Simulation summary

At the r²SCAN level, Al10Fe2Th in Cmcm, no. 63 shows a bulk modulus of 101 GPa.